{"formula": "SrLa3Co2O8", "sg": "Cm", "xc": "r2SCAN+U", "remark": "the magnetic order is undecided", "largest local moment [μ_B]": 2.48, "magnetisation μ_0M [T]": 0.19, "energy change from FM to the most stable non-FM ordering [meV per magnetic atom]": 0.0}
{"formula": "cesium hexafluoroniobate", "sg": "No. 225", "xc": "HSE", "magnetic moment [μ_B/atom]": 0.00}
{"formula": "chalcopyrite-ordered In₀.₅Ga₀.₅As", "experiment": "In0.5Ga0.5As (alloy, F-43m): band gap = 0.75 eV", "xc": "r2SCAN+rVV10", "theoretical VBM–CBM gap [eV]": 0.51}
{"formula": "Hf₃Ir₂Pt₁₃Sn₂", "sg": "No. 10", "xc": "GGA-PBE", "atomic volume [Å³ per atom]": 16.4}
{"formula": "thallium bromide", "sg": "No. 63", "xc": "r2SCAN+rVV10", "magnetic moment [μ_B/atom]": 0.00}
{"formula": "Ta₂RhIrSn₂", "sg": "No. 122", "xc": "r2SCAN with spin-orbit coupling", "spin splitting at the top of the valence band with the r2SCAN meta-GGA [meV]": 60, "Rashba parameter at the VBM (r2SCAN) [eV Å]": 0.25, "r2SCAN share of the spin texture along one axis near the VBM [%]": 100, "r2SCAN overall share of valence-band-edge spins along a single axis [%]": 50, "r²SCAN spin-splitting energy ΔE at the CBM [meV]": 0.000}
{"formula": "BaTaPN₄", "sg": "No. 82", "xc": "PBEsol, harmonic", "PBEsol frequency of the lowest zone-center optical mode (imaginary given as negative) [cm^-1]": 35, "GGA-PBEsol frequency of the top Gamma-point phonon excluding the LO shift [cm^-1]": 1136, "lowest cell-doubling zone-boundary phonon frequency from PBEsol (imaginary frequencies given as negative) [cm^-1]": -56, "most negative phonon frequency (PBEsol, 0 if no imaginary modes) [cm^-1]": -56, "highest phonon frequency calculated with PBEsol [cm^-1]": 1174}
{"formula": "SrFeBO₄", "sg": "No. 173", "xc": "r2SCAN+U", "atomic volume [Å³ per atom]": 12.4}
{"formula": "Sc₂Sn", "sg": "No. 62", "xc": "r²SCAN", "density ρ [g cm⁻³]": 5.03, "energy relative to the most stable decomposition products [meV atom⁻¹]": 43, "E_coh [eV atom⁻¹]": 4.40, "D(E_F) [per eV per atom]": 0.71}
{"formula": "BiCuSe2", "sg": "R-3m", "experiment": "BiCuSe2 (phase not stated): formation enthalpy = -105.9 kJ/mol (298 K, EMF)", "xc": "r2SCAN+rVV10", "heat of formation [eV atom⁻¹]": -0.23}
{"formula": "LiScZr2O6", "sg": "Pmn21", "case": "ion: Li, by: vacancy, directions: 1", "xc": "a learned potential (on structures that it relaxed and DFT didn't)", "E_m(V_Li) along the lowest-barrier path (MLIP) [eV]": 1.04}
{"formula": "TiPtGa", "sg": "No. 194", "case": "no spin", "xc": "r²SCAN", "K_0 [GPa]": 178}
{"formula": "KAuHfTe₃", "sg": "No. 63", "xc": "r²SCAN", "magnetic moment [μ_B/atom]": 0.00}
{"formula": "ZnFeInO₄", "sg": "No. 156", "xc": "r2SCAN+U+rVV10", "atomic volume [Å³ per atom]": 11.8}
{"formula": "lanthanum scandate", "sg": "No. 167", "experiment": "LaScO3 (perovskite, Pnma): density = 5.786 g/cm³ (from unit-cell volume)", "xc": "r²SCAN", "density ρ [g cm⁻³]": 5.79, "E_coh [eV atom⁻¹]": 7.11}
{"formula": "KTl₂CrF₆", "sg": "No. 225", "xc": "r²SCAN", "largest local moment [μ_B]": 2.39, "magnetisation μ_0M [T]": 0.21, "energy change from FM to the most stable non-FM ordering [meV per magnetic atom]": 0.0}
{"formula": "Ti4H5", "sg": "I41/amd", "xc": "r²SCAN", "atomic volume [Å³ per atom]": 9.0}
{"formula": "Li₄BiSe₂Br₃", "sg": "No. 166", "xc": "r2SCAN+D4", "heat of formation [eV atom⁻¹]": -1.36}
{"formula": "Ag₂HfTe₃", "sg": "No. 12", "xc": "r2SCAN+rVV10", "atomic volume [Å³ per atom]": 27.5}
{"formula": "BaBeGe₂S₆", "sg": "No. 1", "xc": "r2SCAN, on the structure from r2SCANh, of the electrons alone, at long wavelengths", "refractive index from the r2SCAN meta-GGA": 2.323, "r2SCAN birefringence": 0.100}
{"formula": "Tl₂MnSe₄", "sg": "No. 82", "xc": "r²SCAN", "largest local moment [μ_B]": 4.24, "magnetisation μ_0M [T]": 0.00, "energy change from FM to the most stable non-FM ordering [meV per magnetic atom]": -23.2}
{"formula": "LaPtAu", "sg": "No. 51", "xc": "a learned potential, which relaxed it where DFT didn't", "volume after relaxation with a machine-learning potential only [Å³ per atom]": 22.36, "energy of formation from structural optimisation using only a machine-learning force field [eV atom⁻¹]": -0.870, "energy above hull after MLIP-only relaxation [meV atom⁻¹]": 53}
{"formula": "FeThI5Br", "sg": "Cc", "xc": "r2SCAN+U", "heat of formation [eV atom⁻¹]": -1.12}
{"formula": "LiZrSn", "sg": "No. 194", "case": "no spin", "xc": "r²SCAN", "heat of formation [eV atom⁻¹]": -0.46}
{"formula": "normal spinel magnesium aluminate", "xc": "HSE", "theoretical direct gap E_g^dir [eV]": 7.19}
{"formula": "NaGaH₈", "sg": "No. 20", "xc": "r²SCAN", "theoretical direct gap E_g^dir [eV]": 6.16}
{"formula": "rubidium hexafluorotantalate", "sg": "No. 148", "xc": "HSE", "magnetic moment [μ_B/atom]": 0.00}
{"formula": "KHg2TiF6", "sg": "P-1", "xc": "r2SCAN+U", "density ρ [g cm⁻³]": 5.11, "energy relative to the most stable decomposition products [meV atom⁻¹]": 30}
{"formula": "Lu₂Ni₁₄Si₃", "sg": "No. 166", "xc": "r²SCAN", "atomic volume [Å³ per atom]": 11.9}
{"formula": "manganese dioxide", "sg": "No. 162", "xc": "r²SCAN", "magnetic moment [μ_B/atom]": 0.00}
{"formula": "RhCd", "sg": "Pm-3m", "xc": "PBEsol, at 300 K with vibrations", "PBEsol volume at 300 K including vibrational effects [Å³ per atom]": 16.12}
{"formula": "LiCuRu₂O₆", "sg": "No. 71", "case": "element: Li", "xc": "PET-OMat, harmonic (on a structure that the potential relaxed and DFT didn't)", "wavenumber of the lowest-lying q = 0 optical phonon computed with an ML potential (negative for an unstable mode) [cm^-1]": -169, "highest zone-centre mode wavenumber from an ML force field neglecting LO/TO splitting [cm^-1]": 619, "minimum phonon frequency over cell-doubling q-points with a machine-learned interatomic potential (negative values denote imaginary frequencies) [cm^-1]": -167, "frequency of the most unstable phonon mode with a machine-learned interatomic potential (negative, or 0 if all modes are stable) [cm^-1]": -169, "highest phonon frequency from a machine-learned interatomic potential [cm^-1]": 634}